Simulation summary

Sr2TaN3 (No. 15), (001) facet, slab thickness = 18.7 Å / DFT (PBEsol) / ionization potential (IP): 4.09 eV
Ba2GaSnAs (P21/m), (100) surface, 7.5 Å film / r2SCAN meta-GGA / ionization potential (IP): 2.92 eV
GaO (Immm), (010) surface, 7.9 Å film / r2SCAN+D3(BJ) / ionization potential (IP): 5.60 eV
Gd2S3 (Pnma), (001) surface, 22.6 Å film / r2SCAN meta-GGA / ionization potential (IP): 4.45 eV
anticotunnite lithia, (001) facet, slab thickness = 8.7 Å / EV93 / ionization potential (IP): 3.37 eV
ZrP2O7 (Pnnm), (001) surface, 10.9 Å film / TASK / ionization potential (IP): 8.54 eV
Cu2InAlTe4 (No. 121), (100) facet, slab thickness = 12.2 Å / optPBE-vdW / ionization potential (IP): 4.67 eV
In3P2As (No. 31), (100) facet, slab thickness = 10.5 Å / r2SCAN+D4+SOC / ionization potential (IP): 5.29 eV
TlPtAsO6 (P312), (11-20) surface, 10.2 Å film / DFT (PBEsol) / ionization potential (IP): 6.80 eV
KPdH (No. 63), (100) facet, slab thickness = 13.6 Å / vdW-DF2 / ionization potential (IP): 3.59 eV
Ba3SiCl2 (Immm), (100) surface, 9.4 Å film / r2SCAN meta-GGA / ionization potential (IP): 2.08 eV
Sn2S3Te, 2D slab / DFT (PBEsol) / ionization potential (IP): 5.91 eV
BiAsSe3, 2D slab / HSE06 hybrid DFT / ionization potential (IP): 6.06 eV
WMoS4 (No. 35), 2D slab, number of layers: 4 / r2SCAN+rVV10 / ionization potential (IP): 5.50 eV
epsilon-indium monoselenide (No. 187), 2D slab, number of layers: 2 / HSE06@PBE / ionization potential (IP): 6.02 eV
Cs2TlRuF6 (No. 225), (110) facet, slab thickness = 6.5 Å / r2SCAN+D3(BJ)-ATM / ionization potential (IP): 3.87 eV
In6P5As (No. 5), (100) facet, slab thickness = 12.5 Å / HSE06 hybrid DFT / ionization potential (IP): 5.54 eV
α-NaVO3 (C2/c), (110) surface, 13.8 Å film / DFT (PBEsol) / ionization potential (IP): 6.92 eV
CsAuTe (No. 51), (001) facet, slab thickness = 7.3 Å / PBEsol+D3(BJ) / ionization potential (IP): 2.98 eV
MgCu2GeSe4 (I-42m), (100) surface, 14.3 Å film / BEEF-vdW / ionization potential (IP): 6.06 eV
MgCdTe2 (No. 8), (010) facet, slab thickness = 6.9 Å / BLYP / ionization potential (IP): 5.09 eV
GaAl3P2As2 (No. 156), (11-20) facet, slab thickness = 9.8 Å / r2SCAN+rVV10 / ionization potential (IP): 5.69 eV
Hf3TiS4Se4, 2D slab / N12 / ionization potential (IP): 5.57 eV
Na6OTe2 (P-3m1), (10-10) surface, 17.6 Å film / DFT (PBEsol) / ionization potential (IP): 4.46 eV